Simulation summary

Formula	Space group	Case	Method	Wavenumber below which modes carry 50% of the heat in a polycrystal with 100 nm grains [1/cm]	Wavenumber below which modes carry 90% of the heat in a polycrystal with 100 nm grains [1/cm]
ZnBe$_2$Te$_3$	Cc	at 300 K	r²SCAN	66	126
melilite Sr$_2$CoSi$_2$O$_7$	-	at 600 K	r2SCAN+U	54	263
CrPSe4	C2/m	at 300 K	r2SCAN+rVV10	43	118
KV$_5$S$_8$	Cm	at 300 K	r²SCAN	77	173
AlOCl	Pca2$_1$	at 600 K	r2SCAN+rVV10	274	448
BaUO$_4$	Pbcm	at 600 K	r²SCAN	75	503
ZnBeS$_2$	P3m1	at 600 K	r²SCAN	104	230
Li$_4$Ba$_3$As$_4$	Immm	at 300 K	r²SCAN	49	108
CuTaS$_3$	Pnma	at 600 K	r²SCAN	51	118
Al$_2$CO	R-3m	at 300 K	r²SCAN	228	400
BaSrZn$_2$F$_8$	I-4	at 300 K	r²SCAN	44	173
InGeO3	P-31m	at 300 K	r²SCAN	79	193
antifluorite Ca$_2$Si	-	at 600 K	r²SCAN	99	177
SrZrGe$_2$O$_7$	C2	at 600 K	r²SCAN	97	350
Y$_2$HfO$_5$	Cmcm	at 600 K	r²SCAN	79	286
Sm2OSeF2	P63/m	at 600 K	r²SCAN	61	144